Simulation summary

- V_O with added Cl near the a-SiO2/a-InGaZnO4 interface, 1.6 Å into the a-SiO2 from interface 1: DFT (r2SCAN) (remark: one site in one model; includes a wider rearrangement of the stack; not checked against measurements) dissociation energy for release of a free Cl atom, E_F = E_VBM of a-InGaZnO4 2.09 eV, binding energy with respect to atomic Cl (positive = exothermic binding) at E_F = E_V + E_g/2 of amorphous InGaZnO4 2.85 eV, binding energy of Cl relative to a free Cl atom (positive if bound), Fermi level at the CBM of amorphous InGaZnO4 3.60 eV